Within LAK on r2SCAN geometries, an O atom (bonded to 3 In; 2.84 Å from the defect) at interstitial H (charge -1; as H on metal; nearest metals In at 1.8 Å, In at 2.2 Å, Zn at 2.4 Å, Ga at 3.1 Å and Ga at 3.3 Å) in amorphous InGaZnO₄ (remark: such values missed their lab check; a learned potential made the glass; usually not the lowest form at this charge; includes a lasting rearrangement of the glass) is found to have a ¹⁷O C_Q of 3.75 MHz. Within LAK on r2SCAN geometries, an O atom (bonded to 3 In; 3.57 Å from the defect) at an O vacancy holding two H (charge +2; as one H on metal and a hydroxyl; the missing O was bonded to 4 In; nearest metals In at 1.9 Å, In at 2.0 Å, In at 2.4 Å, In at 2.6 Å and In at 3.3 Å) in amorphous In-Zn oxide (In:Zn = 2:1) (remark: such values missed their lab check; a learned potential made the glass; includes a lasting rearrangement of the glass) is found to have a ¹⁷O C_Q of 4.14 MHz. Within HSE06 on r2SCAN geometries, an O atom (of a hydroxyl; neighbours Zn at 2.01 Å (which has 4 O), Zn at 2.04 Å (4 O), Zn at 2.11 Å (4 O); H at 0.992 Å; 0.99 Å from the defect) at interstitial H (charge -1; as a hydroxyl; nearest metals Zn at 2.4 Å, Ga at 2.4 Å, Zn at 2.5 Å, Zn at 2.7 Å and Zn at 2.7 Å) in amorphous Ga-Zn oxide (Ga:Zn = 1:5) (remark: such values missed their lab check; a learned potential made the glass; metals trap two of the electrons, and in HSE06 such forms are almost never as stable as charge +1; includes a lasting rearrangement of the glass; the sign means little, as η is near 1) is found to have a ¹⁷O C_Q of 3.76 MHz and a η (EFG) of 0.84. Within LAK on r2SCAN geometries, an O atom (bonded to 2 In and 1 Ga; 3.55 Å from the defect) at interstitial H (charge +1; as a hydroxyl; nearest metals Ga at 2.5 Å, Ga at 2.5 Å, Zn at 2.6 Å, In at 2.7 Å and In at 2.7 Å) in amorphous mixed oxide of indium, gallium and zinc in the atomic proportions 2:1:2 (remark: such values missed their lab check; a learned potential made the glass; includes a lasting rearrangement of the glass) is found to have a ¹⁷O C_Q of 4.61 MHz. An O atom (bonded to 3 Ga; to 2 Ga and 1 Zn without the defect; 1.76 Å from the defect) at an O vacancy (charge +2; the missing O was bonded to 3 Ga; nearest metals Ga at 1.9 Å, Ga at 1.9 Å, Ga at 2.1 Å, Ga at 3.2 Å and Zn at 3.5 Å) in amorphous GaZnO_x (Ga/Zn = 2/1) was studied in LAK on r2SCAN geometries (remark: such values missed their lab check; a learned potential made the glass; includes a lasting rearrangement of the glass), where its ¹⁷O C_Q equals 4.88 MHz. An O atom (bonded to 4 In at 2.07 to 2.38 Å) in amorphous InZnO_x (In/Zn = 5/1) (quenched structure 4, no defects) was studied in LAK on r2SCAN geometries (remark: such values missed their lab check; a learned potential made the glass), where its ¹⁷O C_Q equals 2.67 MHz. Within LAK on r2SCAN geometries, an O atom (bonded to 1 Ga and 3 Zn; 3.20 Å from the defect) at an O vacancy holding one H (charge +1; as H on metal; the missing O was bonded to 2 Ga and 1 Zn; nearest metals Ga at 1.8 Å, Zn at 2.0 Å, Ga at 3.1 Å, Ga at 3.5 Å and Zn at 3.6 Å) in amorphous Ga-Zn oxide (Ga:Zn = 1:1) (remark: such values missed their lab check; a learned potential made the glass; the sign means little, as η is near 1) is found to have a ¹⁷O C_Q of 3.60 MHz. Within r2SCAN meta-GGA, an O atom (bonded to 1 In and 3 Zn; 3.06 Å from the defect) at interstitial H (charge -1; as a hydroxyl; nearest metals Zn at 2.2 Å, In at 2.4 Å, In at 2.6 Å, Zn at 2.7 Å and Zn at 2.8 Å) in amorphous mixed oxide of indium, gallium and zinc in the atomic proportions 2:1:3 (remark: such values missed their lab check; a learned potential made the glass; it may ionize in a larger cell; metals trap two of the electrons, and in HSE06 such forms are almost never as stable as charge +1) is found to have a ¹⁷O C_Q of -3.35 MHz and a η (EFG) of 0.30. An O atom (bonded to 1 In and 2 Ga; 3.56 Å from the defect) at interstitial H (charge +1; as a hydroxyl; nearest metals Ga at 2.4 Å, Ga at 2.4 Å, In at 2.8 Å, In at 2.9 Å and Ga at 3.0 Å) in amorphous InGaO_x (In/Ga = 1/1) was studied in r2SCAN meta-GGA (remark: such values missed their lab check; a learned potential made the glass; includes a lasting rearrangement of the glass), where its ¹⁷O C_Q equals 5.65 MHz and its η (EFG) equals 0.28. Within r2SCAN with semicore states, an O atom (bonded to 4 In at 2.15 to 2.28 Å) in amorphous In-Ga-Zn oxide (In:Ga:Zn = 4:1:1) (defect-free, quenched sample 5) (remark: such values missed their lab check; a learned potential made the glass) is found to have a ¹⁷O C_Q of 2.00 MHz. Within HSE06 on r2SCAN geometries, an O atom (bonded to 3 Ga; 3.74 Å from the defect) at interstitial H (charge -1; as a hydroxyl; nearest metals Ga at 2.6 Å, Ga at 2.6 Å, Ga at 2.8 Å, Ga at 3.4 Å and Zn at 3.4 Å) in amorphous mixed oxide of indium, gallium and zinc in the atomic proportions 2:3:1 (remark: such values missed their lab check; a learned potential made the glass; it may ionize in a larger cell; metals trap two of the electrons, and in HSE06 such forms are almost never as stable as charge +1) is found to have a ¹⁷O C_Q of 5.88 MHz. An O atom (bonded to 3 In; 3.29 Å from the defect) at an O vacancy (charge 0; the missing O was bonded to 4 In; nearest metals In at 1.8 Å, In at 1.9 Å, In at 2.3 Å, In at 2.8 Å and Zn at 3.8 Å) in amorphous mixed oxide of indium, gallium and zinc in the atomic proportions 3:1:1 was studied in LAK on r2SCAN geometries (remark: such values missed their lab check; a learned potential made the glass; the structure isn't a minimum in HSE06; includes a lasting rearrangement of the glass), where its ¹⁷O C_Q equals 3.52 MHz. An O atom (bonded to 3 In; 3.23 Å from the defect) at two interstitial H from a split H2 (charge 0; as one H on metal and a hydroxyl; the metals nearest to either H are In at 1.7 Å, Ga at 2.5 Å, In at 2.7 Å, In at 2.8 Å and In at 3.0 Å) in amorphous InGaO_x (In/Ga = 2/1) was studied in LAK on r2SCAN geometries (remark: such values missed their lab check; a learned potential made the glass), where its ¹⁷O C_Q equals 4.00 MHz. An O atom (bonded to 2 In and 2 Ga; 2.65 Å from the defect) at an O vacancy holding one H (charge +1; as H on metal; the missing O was bonded to 1 In, 1 Ga and 2 Zn; nearest metals In at 2.0 Å, Zn at 2.1 Å, Zn at 2.3 Å, Ga at 2.5 Å and In at 3.6 Å) in amorphous mixed oxide of indium, gallium and zinc in the atomic proportions 3:2:1 was studied in LAK on r2SCAN geometries (remark: such values missed their lab check; a learned potential made the glass; includes a lasting rearrangement of the glass), where its ¹⁷O C_Q equals 4.62 MHz. An O atom (bonded to 4 Zn; 2.76 Å from the defect) at an O vacancy (charge +2; the missing O was bonded to 1 Ga and 3 Zn; nearest metals Zn at 2.3 Å, Zn at 2.8 Å, Zn at 3.3 Å, Zn at 3.3 Å and Zn at 3.6 Å) in amorphous GaZnO_x (Ga/Zn = 1/2) was studied in r2SCAN meta-GGA (remark: such values missed their lab check; a learned potential made the glass; includes a lasting rearrangement of the glass), where its ¹⁷O C_Q equals 2.10 MHz and its η (EFG) equals 0.54. Within HSE06 on r2SCAN geometries, an O atom (bonded to 1 In and 3 Zn; 3.98 Å from the defect) at interstitial H (charge -1; as a hydroxyl; nearest metals In at 2.5 Å, In at 2.5 Å, Zn at 2.5 Å, In at 2.6 Å and In at 2.7 Å) in amorphous In-Ga-Zn oxide (In:Ga:Zn = 5:1:3) (remark: such values missed their lab check; a learned potential made the glass; it may ionize in a larger cell; metals trap two of the electrons, and in HSE06 such forms are almost never as stable as charge +1; includes a lasting rearrangement of the glass) is found to have a ¹⁷O C_Q of 2.16 MHz.